First-principles data

DFT-r2SCAN predicts that Na2SrPuF8 (space group I-4m2) has an electron mass (in the ab plane) of 44 m_e. r2SCAN+rVV10 predicts that C16H18O6 (space group P-1) has an electron mass (at 13° from a) of 2.5 m_e and an electron mass (at 15° from b) of 4.2 m_e. r2SCAN+rVV10 gives C14H15ClN2O (space group P-1) an electron mass (at 9° from b) of 6.8 m_e, an electron mass (at 3° from [10−1]) of 25 m_e and an electron mass (at 28° from [101]) of 37 m_e. r2SCAN+U predicts that TaRhMnO6 (space group P42nm) has an electron mass (in the ab plane) of 1.3 m_e and an electron mass (along c) of 3.9 m_e. r2SCAN+U+rVV10 predicts that VMn2O9 (space group P21) has an electron mass (along b) of 4.3 m_e, an electron mass (along [101]) of 6.0 m_e and an electron mass (at 21° from [10−1]) of 20 m_e. r2SCAN+rVV10 gives NiRb2As2 (space group Cmcm) an electron mass (along a) of 0.15 m_e, an electron mass (along c) of 0.86 m_e and an electron mass (along b) of 12 m_e. r2SCAN+U+rVV10 gives CsCo2SbBr8 (space group R-3) an electron mass (in the ab plane) of 7.3 m_e. DFT-r2SCAN gives Na4MnNp3N8 (space group P-1) an electron mass (at 5° from [101]) of 0.34 m_e, an electron mass (at 3° from [10−1]) of 11 m_e and an electron mass (at 3° from the normal to the ac plane) of 30 m_e. r2SCAN+rVV10 predicts that monoammine lithium borohydride (Li(NH3)BH4) (space group Pnma) has an electron mass (along a) of 0.59 m_e, an electron mass (along b) of 0.85 m_e and an electron mass (along c) of 0.95 m_e. r2SCAN+rVV10 predicts that C8H16FeN4Na2O4S2 (space group P21/c) has an electron mass (at 13° from c) of 4.6 m_e, an electron mass (at 13° from the normal to the bc plane) of 9.7 m_e and an electron mass (along b) of 14 m_e. r2SCAN+rVV10 predicts that SiH2Br2 (space group Fdd2) has an electron mass (along c) of 0.44 m_e, an electron mass (along a) of 0.67 m_e and an electron mass (along b) of 1.1 m_e. DFT-r2SCAN predicts that Ir2CuBa4O9 (space group P1) has an electron mass (along a) of 1.1 m_e. r2SCAN+U gives Cu3Cr4P6O24 (space group P-1) an electron mass (at 16° from [1−11]) of 46 m_e. DFT-r2SCAN predicts that K3CuO3 (space group P-1) has an electron mass (at 18° from [1−10]) of 7.9 m_e and an electron mass (at 18° from the normal to the ab plane) of 29 m_e. r2SCAN+U+rVV10 gives RbPb2VCl8 (space group P2/m) an electron mass (along c) of 27 m_e and an electron mass (along b) of 32 m_e. r2SCAN+U gives BaCoAs2O8 (space group R-3) an electron mass (in the ab plane) of 8.0 m_e. DFT-r2SCAN gives CuKAsO4 (space group I-4) an electron mass (in the ab plane) of 25 m_e and an electron mass (along c) of 24 m_e. DFT-r2SCAN gives Cs2RbCo(CN)6 (space group P21/c) an electron mass (at 4° from a) of 41 m_e. r2SCAN+U+rVV10 predicts that MnBC5O5Cl2 (space group Fdd2) has an electron mass (along c) of 2.1 m_e, an electron mass (along a) of 2.5 m_e and an electron mass (along b) of 5.9 m_e. DFT-r2SCAN predicts that Be2BO3F (space group R-3c) has an electron mass (in the ab plane) of 0.70 m_e and an electron mass (along c) of 0.49 m_e. r2SCAN+rVV10 gives PaCu2Cs2S4 (space group C2/m) an electron mass (along b) of 1.5 m_e and an electron mass (along a) of 2.6 m_e. r2SCAN+rVV10 predicts that MnDyCsS3 (space group Cmcm) has an electron mass (along c) of 1.5 m_e, an electron mass (along a) of 1.9 m_e and an electron mass (along b) of 18 m_e. r2SCAN+rVV10 gives Pb3S2Cl2 (space group C2/m) an electron mass (along b) of 0.31 m_e, an electron mass (at 9° from c) of 0.54 m_e and an electron mass (at 9° from the normal to the bc plane) of 2.3 m_e. DFT-r2SCAN gives Pb2Fr2Ge2O7 (space group P-3m1) an electron mass (in the ab plane) of 0.52 m_e and an electron mass (along c) of 2.2 m_e.